First-principles data

Calculations on p-type transport in o-Zr3N4 with r2SCAN + SOC yield a Seebeck coefficient α for a doping density of 1e+18/cm³ at 600 K of 585 μV K⁻¹, a Seebeck coefficient α for a doping density of 1e+19/cm³ at 600 K of 388 μV K⁻¹, a Seebeck coefficient α for a doping density of 1e+20/cm³ at 600 K of 205 μV K⁻¹ and a Seebeck coefficient α for a doping density of 1e+21/cm³ at 600 K of 84 μV K⁻¹. Calculations on mobile electrons in cubic ordered Ga0.875Al0.125Sb (No. 216) with HSE06 + SOC yield a Seebeck coefficient α for a doping density of 1e+18/cm³ at 600 K of -439 μV K⁻¹, a Seebeck coefficient α for a doping density of 1e+19/cm³ at 600 K of -273 μV K⁻¹ and a Seebeck coefficient α for a doping density of 1e+20/cm³ at 600 K of -129 μV K⁻¹. With HSE06 + SOC, we obtain for mobile electrons in triclinic Pb2(HF2)(PF6)F2 (No. 2) a Seebeck coefficient α for a doping density of 1e+18/cm³ at 600 K of -783 μV K⁻¹, a Seebeck coefficient α for a doping density of 1e+19/cm³ at 600 K of -585 μV K⁻¹, a Seebeck coefficient α for a doping density of 1e+20/cm³ at 600 K of -386 μV K⁻¹ and a Seebeck coefficient α for a doping density of 1e+21/cm³ at 600 K of -187 μV K⁻¹. Calculations on mobile electrons in monoclinic Ba3Si4P6 (No. 11) with HSE06 + SOC yield a Seebeck coefficient α for a doping density of 1e+18/cm³ at 600 K of -541 μV K⁻¹, a Seebeck coefficient α for a doping density of 1e+19/cm³ at 600 K of -345 μV K⁻¹, a Seebeck coefficient α for a doping density of 1e+20/cm³ at 600 K of -163 μV K⁻¹ and a Seebeck coefficient α for a doping density of 1e+21/cm³ at 600 K of -44 μV K⁻¹. With r2SCAN + SOC, we obtain for mobile electrons in triclinic Ag2Te4O11 (No. 2) a Seebeck coefficient α for a doping density of 1e+18/cm³ at 600 K of -637 μV K⁻¹, a Seebeck coefficient α for a doping density of 1e+19/cm³ at 600 K of -440 μV K⁻¹, a Seebeck coefficient α for a doping density of 1e+20/cm³ at 600 K of -252 μV K⁻¹ and a Seebeck coefficient α for a doping density of 1e+21/cm³ at 600 K of -87 μV K⁻¹. With r2SCAN + SOC, we obtain for mobile electrons in rhombohedral Bi2Se2S (No. 166) (remark: The undoped crystal's own electrons and holes change the coefficient by 10 μV/K or more up to 10¹⁸ per cm³ at 300 K, up to 10¹⁹ at 600 K and up to 10¹⁹ at 900 K, and the second set's often at heavier doping and lower temperature too. Those values hang on the gap, and on giving electrons and holes the same relaxation time. r2SCAN usually makes a gap too narrow. HSE06 gives these bands a gap of 0.13 eV) a Seebeck coefficient α for a doping density of 1e+18/cm³ at 600 K of -73 μV K⁻¹, a Seebeck coefficient α for a doping density of 1e+19/cm³ at 600 K of -152 μV K⁻¹ and a Seebeck coefficient α for a doping density of 1e+20/cm³ at 600 K of -86 μV K⁻¹. Calculations on holes in BaSr2CaSb2O (I4mm) with HSE06 + SOC yield a Seebeck coefficient α for a doping density of 1e+18/cm³ at 600 K of 515 μV K⁻¹, a Seebeck coefficient α for a doping density of 1e+19/cm³ at 600 K of 318 μV K⁻¹, a Seebeck coefficient α for a doping density of 1e+20/cm³ at 600 K of 138 μV K⁻¹ and a Seebeck coefficient α for a doping density of 1e+21/cm³ at 600 K of 45 μV K⁻¹. With HSE06 + SOC, we obtain for mobile electrons in rhombohedral ordered Hg0.2Cd0.8Te (No. 160) a Seebeck coefficient α for a doping density of 1e+18/cm³ at 600 K of -261 μV K⁻¹ and a Seebeck coefficient α for a doping density of 1e+19/cm³ at 600 K of -106 μV K⁻¹. With HSE06 + SOC, we obtain for mobile electrons in hexagonal BaTl2 (No. 194) a Seebeck coefficient α for a doping density of 1e+18/cm³ at 600 K of -29 μV K⁻¹, a Seebeck coefficient α for a doping density of 1e+19/cm³ at 600 K of -30 μV K⁻¹, a Seebeck coefficient α for a doping density of 1e+20/cm³ at 600 K of -46 μV K⁻¹ and a Seebeck coefficient α for a doping density of 1e+21/cm³ at 600 K of -73 μV K⁻¹. With r2SCAN + SOC, we obtain for p-type transport in orthorhombic Ba2TaO3N (No. 63) a Seebeck coefficient α for a doping density of 1e+18/cm³ at 600 K of 590 μV K⁻¹, a Seebeck coefficient α for a doping density of 1e+19/cm³ at 600 K of 392 μV K⁻¹, a Seebeck coefficient α for a doping density of 1e+20/cm³ at 600 K of 195 μV K⁻¹ and a Seebeck coefficient α for a doping density of 1e+21/cm³ at 600 K of 41 μV K⁻¹. Calculations on mobile electrons in monoclinic C9H9Br2CuN2 (No. 12) with r2SCAN + SOC (remark: The undoped crystal's own electrons and holes change the coefficient by 10 μV/K or more up to 10¹⁹ per cm³ at 300 K, up to 10²⁰ at 600 K and up to 10²¹ at 900 K, and the second set's often at heavier doping and lower temperature too. Those values hang on the gap, and on giving electrons and holes the same relaxation time. r2SCAN usually makes a gap too narrow. HSE06 gives these bands a gap of 1.19 eV) yield a Seebeck coefficient α for a doping density of 1e+18/cm³ at 600 K of -160 μV K⁻¹, a Seebeck coefficient α for a doping density of 1e+19/cm³ at 600 K of -170 μV K⁻¹, a Seebeck coefficient α for a doping density of 1e+20/cm³ at 600 K of -228 μV K⁻¹ and a Seebeck coefficient α for a doping density of 1e+21/cm³ at 600 K of -133 μV K⁻¹. Calculations on p-type transport in orthorhombic BaIn2Te4 (No. 66) with HSE06 + SOC yield a Seebeck coefficient α for a doping density of 1e+18/cm³ at 600 K of 607 μV K⁻¹, a Seebeck coefficient α for a doping density of 1e+19/cm³ at 600 K of 410 μV K⁻¹, a Seebeck coefficient α for a doping density of 1e+20/cm³ at 600 K of 222 μV K⁻¹ and a Seebeck coefficient α for a doping density of 1e+21/cm³ at 600 K of 77 μV K⁻¹. Calculations on p-type transport in monoclinic Na2CO3 (No. 12) with r2SCAN + SOC yield a Seebeck coefficient α for a doping density of 1e+18/cm³ at 600 K of 775 μV K⁻¹, a Seebeck coefficient α for a doping density of 1e+19/cm³ at 600 K of 576 μV K⁻¹, a Seebeck coefficient α for a doping density of 1e+20/cm³ at 600 K of 379 μV K⁻¹ and a Seebeck coefficient α for a doping density of 1e+21/cm³ at 600 K of 188 μV K⁻¹. With HSE06 + SOC, we obtain for mobile electrons in antiperovskite Sr3PbO (No. 221) a Seebeck coefficient α for a doping density of 1e+18/cm³ at 600 K of 36 μV K⁻¹, a Seebeck coefficient α for a doping density of 1e+19/cm³ at 600 K of -42 μV K⁻¹ and a Seebeck coefficient α for a doping density of 1e+20/cm³ at 600 K of -110 μV K⁻¹. Calculations on mobile electrons in monoclinic NaSr2IO6 (No. 14) with HSE06 + SOC yield a Seebeck coefficient α for a doping density of 1e+18/cm³ at 600 K of -515 μV K⁻¹, a Seebeck coefficient α for a doping density of 1e+19/cm³ at 600 K of -319 μV K⁻¹, a Seebeck coefficient α for a doping density of 1e+20/cm³ at 600 K of -141 μV K⁻¹ and a Seebeck coefficient α for a doping density of 1e+21/cm³ at 600 K of -37 μV K⁻¹. Calculations on holes in In3HfF7 (Cm) with HSE06 + SOC yield a Seebeck coefficient α for a doping density of 1e+18/cm³ at 600 K of 707 μV K⁻¹, a Seebeck coefficient α for a doping density of 1e+19/cm³ at 600 K of 509 μV K⁻¹, a Seebeck coefficient α for a doping density of 1e+20/cm³ at 600 K of 311 μV K⁻¹ and a Seebeck coefficient α for a doping density of 1e+21/cm³ at 600 K of 115 μV K⁻¹. With r2SCAN + SOC, we obtain for mobile electrons in monoclinic Li2O2 (No. 12) a Seebeck coefficient α for a doping density of 1e+18/cm³ at 600 K of -660 μV K⁻¹, a Seebeck coefficient α for a doping density of 1e+19/cm³ at 600 K of -462 μV K⁻¹, a Seebeck coefficient α for a doping density of 1e+20/cm³ at 600 K of -267 μV K⁻¹ and a Seebeck coefficient α for a doping density of 1e+21/cm³ at 600 K of -98 μV K⁻¹. Calculations on mobile electrons in monoclinic FePS (No. 14) with r2SCAN + SOC (remark: The undoped crystal's own electrons and holes change the coefficient by 10 μV/K or more up to 10¹⁸ per cm³ at 600 K and up to 10²⁰ at 900 K, and the second set's often at heavier doping and lower temperature too. Those values hang on the gap, and on giving electrons and holes the same relaxation time. r2SCAN usually makes a gap too narrow) yield a Seebeck coefficient α for a doping density of 1e+18/cm³ at 600 K of -343 μV K⁻¹, a Seebeck coefficient α for a doping density of 1e+19/cm³ at 600 K of -482 μV K⁻¹, a Seebeck coefficient α for a doping density of 1e+20/cm³ at 600 K of -296 μV K⁻¹ and a Seebeck coefficient α for a doping density of 1e+21/cm³ at 600 K of -130 μV K⁻¹. With HSE06 + SOC, we obtain for mobile electrons in 3R-YCuO2 a Seebeck coefficient α for a doping density of 1e+18/cm³ at 600 K of -644 μV K⁻¹, a Seebeck coefficient α for a doping density of 1e+19/cm³ at 600 K of -446 μV K⁻¹, a Seebeck coefficient α for a doping density of 1e+20/cm³ at 600 K of -253 μV K⁻¹ and a Seebeck coefficient α for a doping density of 1e+21/cm³ at 600 K of -96 μV K⁻¹. With r2SCAN + SOC, we obtain for mobile electrons in monoclinic Ag3SiF7 (No. 8) a Seebeck coefficient α for a doping density of 1e+18/cm³ at 600 K of -521 μV K⁻¹, a Seebeck coefficient α for a doping density of 1e+19/cm³ at 600 K of -324 μV K⁻¹ and a Seebeck coefficient α for a doping density of 1e+20/cm³ at 600 K of -145 μV K⁻¹. Calculations on mobile electrons in tetragonal Ba4SnF10 (No. 87) with HSE06 + SOC yield a Seebeck coefficient α for a doping density of 1e+18/cm³ at 600 K of -703 μV K⁻¹, a Seebeck coefficient α for a doping density of 1e+19/cm³ at 600 K of -505 μV K⁻¹, a Seebeck coefficient α for a doping density of 1e+20/cm³ at 600 K of -308 μV K⁻¹ and a Seebeck coefficient α for a doping density of 1e+21/cm³ at 600 K of -119 μV K⁻¹. Calculations on mobile electrons in trigonal Ge3Si2O(PO4)6 (No. 163) with r2SCAN + SOC yield a Seebeck coefficient α for a doping density of 1e+18/cm³ at 600 K of -531 μV K⁻¹, a Seebeck coefficient α for a doping density of 1e+19/cm³ at 600 K of -335 μV K⁻¹, a Seebeck coefficient α for a doping density of 1e+20/cm³ at 600 K of -155 μV K⁻¹ and a Seebeck coefficient α for a doping density of 1e+21/cm³ at 600 K of -30 μV K⁻¹. With r2SCAN + SOC, we obtain for p-type transport in orthorhombic WO3 (No. 19) a Seebeck coefficient α for a doping density of 1e+18/cm³ at 600 K of 800 μV K⁻¹, a Seebeck coefficient α for a doping density of 1e+19/cm³ at 600 K of 602 μV K⁻¹, a Seebeck coefficient α for a doping density of 1e+20/cm³ at 600 K of 404 μV K⁻¹ and a Seebeck coefficient α for a doping density of 1e+21/cm³ at 600 K of 215 μV K⁻¹. With HSE06 + SOC, we obtain for electrons in SrHfSiO5 (C2/c) a Seebeck coefficient α for a doping density of 1e+18/cm³ at 600 K of -539 μV K⁻¹, a Seebeck coefficient α for a doping density of 1e+19/cm³ at 600 K of -343 μV K⁻¹, a Seebeck coefficient α for a doping density of 1e+20/cm³ at 600 K of -166 μV K⁻¹ and a Seebeck coefficient α for a doping density of 1e+21/cm³ at 600 K of -77 μV K⁻¹.